With r2SCAN, we obtain for ZnHfN2 (Pna21) a maximum electromechanical coupling coefficient k_t² of 11.1 %, a maximum longitudinal piezoelectric strain coefficient of 20.4 pC/N, a maximum longitudinal piezoelectric constant e33 of 1.57 C m⁻², a maximum e31,f of 1.45 C m⁻², a maximum longitudinal piezoelectric voltage coefficient of 134.0 mV m/N and a maximum piezoelectric energy-harvesting FOM (e31,f)²/(ε_0ε_r) of 16.3 GPa.

Calculations on CuAu-ordered GaAlN2 (temperature: 300, mass of: Al, mass: 69.7) with Boltzmann equation in r2SCAN, with Al's mass set to 69.7 yield an average lattice thermal conductivity at 300 K (BTE, r2SCAN) with the atomic mass of one element changed of 226.00 W/(m K), a maximum directional κL at 300 K from the r2SCAN phonon Boltzmann transport equation with one element's mass modified of 231.11 W/(m K), a κ_lat along the lowest-conductivity axis (T = 300 K, BTE, r²SCAN, mass of one atomic species changed) of 215.78 W/(m K), a ratio of κph along the most conductive direction to that along the least conductive at 300 K with one element assigned a different mass (Boltzmann transport, r²SCAN meta-GGA) of 1.07, an isotopically pure average lattice thermal conductivity at 300 K (r2SCAN, BTE, one element's mass changed) of 284.84 W/(m K) and an average frequency-normalised phonon broadening at 300 K from Boltzmann transport in r2SCAN with a modified mass for one element of 0.18 %.

Calculations on triclinic NaTl2AgMo9Se11 (P-1, no. 2) with HSE06 yield a theoretical band gap of 1.50 eV.

Calculations on rhombohedral MgZn4InAlO8 (R3m, no. 160) with r2SCAN yield a splitting between the lowest and next conduction bands at the conduction band minimum of 1.07 eV, a minimum VB1–VB2 splitting over states near the VBM of 0.00 eV, a hole effective mass in the lightest direction of 1.35 mₑ, an energy separation between the VBM and the opposite-spin valence band edge of 0.00 eV and a splitting between the top two valence bands at the VBM of 0.00 eV.

With r2SCAN, we obtain for tetragonal CsSr2LaNi8P8 (P4/nmm, no. 129) a net transport spin polarization along the majority-spin direction of 0.00 %, a ħω_p (minimum over directions) of 0.27 eV, a largest plasma energy ħω_p along any direction of 5.05 eV, a product of bulk resistivity and electron mean free path of 14.1 10⁻¹⁶ Ω m², a resistivity–mean free path product along the most favorable axis of 9.4 10⁻¹⁶ Ω m² and an rms Fermi velocity of 4.69 10⁵ m/s.

With the Bethe-Salpeter equation for an X-ray absorption spectrum (on r2SCAN's bands), we obtain for Mg2Hf2OHF13 (P1) a X-ray absorption cross section at the first maximum of the oxygen K edge from the Bethe–Salpeter equation of 7.13 Mb.

With the bands' velocities (r2SCAN, with PBEsol's spin-orbit correction), we obtain for tetragonal ScSbSe (P4/nmm, no. 129) a Drude plasma frequency from r2SCAN, SOC-corrected where applicable of 4.97 eV.

With PBEsol, we obtain for a (121)-oriented surface of orthorhombic La5Pd4S (Immm, no. 71) a γ_surf of 0.87 J/m2.